Calculated properties

[DFT (r2SCAN)] Mn6NiPdN2 (P4/mmm): site moments (Ni) = -0.36 μB, site moments (Pd) = 0.15 μB
[r²SCAN+rVV10 shifted to the HSE06 gap] C7H15N3O5 (P21): onset of direct absorption at 1 per μm = 6.64 eV, calculated onset above band gap = 0.00 eV, onset of direct absorption at 10 per μm = 6.75 eV, direct absorption at 589 nm = 0.00 per μm, efficiency of an ideal solar cell 0.5 μm thick by direct absorption = 0.0 %
[DFT (r2SCAN)] CuMn2Ti3 (P4/mmm): plasma frequency = 4.63 eV, rms Fermi velocity = 3.50 ×10⁵ m/s, resistivity times mean free path = 8.66 ×10⁻¹⁶ Ω m², lowest plasma frequency = 3.73 eV, highest plasma frequency = 5.01 eV, resistivity times mean free path along best axis = 7.35 ×10⁻¹⁶ Ω m²
[DFT (r2SCAN)] PdNi2Si4 (R-3m): reflectance (450 nm) = 46 %, reflectance (550 nm) = 47 %, reflectance (633 nm) = 50 %, reflectance (650 nm) = 51 %
[r²SCAN+rVV10] NiBa2P (R3m): mean Bader charge (Ba) = 0.84 e, mean Bader charge (Ni) = -0.30 e, mean Bader charge (P) = -1.25 e
[DFT (r2SCAN)] Dion–Jacobson layered perovskite Nb2LaCsO7: elastic constant (C11) = 239 GPa, elastic constant (C12) = 17.0 GPa, elastic constant (C13) = 48.6 GPa, elastic constant (C33) = 92.3 GPa, elastic constant (C44) = 26.8 GPa, elastic constant (C66) = 61.5 GPa
[DFT (r2SCAN)] Y2GdSbO7 (Cmcm): sizes of spin moments (with spin-orbit coupling, Gd) = 6.85 μB
[r²SCAN+U] USrTlBr6 (P-31c): energy above hull = 38 meV/atom, density = 4.61 g/cm³